Calculated properties

orthorhombic TiNiSi (Pnma), (001) surface, 7.0 Å film / MACE-MPA-0 (machine-learned potential) / surface energy 2.46 J/m2